DFT results

compound & case & functional & remark & total electron-impact ionization cross section Q$_{ion}$(50 eV) [Å²] & total electron-impact ionization cross section Q$_{ion}$(70 eV) [Å²] & total electron-impact ionization cross section Q$_{ion}$(100 eV) [Å²] & total electron-impact ionization cross section Q$_{ion}$(200 eV) [Å²] & total electron-impact ionization cross section Q$_{ion}$(500 eV) [Å²] & total electron-impact ionization cross section Q$_{ion}$(1000 eV) [Å²] \\
\hline
gaseous HfCp2(NH2)2 & name: diamidobis(cyclopentadienyl)hafnium & binary-encounter-Bethe (BEB) theory on Hartree-Fock orbitals with an ωB97M-V threshold & not checked against measurements; Hartree-Fock's electronic state may differ from DFT's & 29.4 & 31.0 & 30.2 & 24.0 & 14.1 & 8.53 \\
gaseous MoCl2(NCMe)2 & name: bis(acetonitrile)dichloromolybdenum & binary-encounter-Bethe (BEB) theory on Hartree-Fock orbitals with an ωB97M-V threshold & not checked against measurements; Hartree-Fock's electronic state may differ from DFT's & 23.9 & 25.0 & 24.2 & 19.0 & 11.1 & 6.72 \\
gaseous BaBr & name: barium monobromide & binary-encounter-Bethe (BEB) theory on Hartree-Fock orbitals with an ωB97M-V threshold & not checked against measurements; too low, as an outer core shell is left out & 11.0 & 10.1 & 8.76 & 5.98 & 3.14 & 1.82 \\
gaseous ZrCl(OH)2 & name: chlorodihydroxozirconium & binary-encounter-Bethe (BEB) theory on Hartree-Fock orbitals with an ωB97M-V threshold & not checked against measurements; Hartree-Fock's electronic state may differ from DFT's & 10.3 & 11.0 & 10.8 & 8.81 & 5.29 & 3.23 \\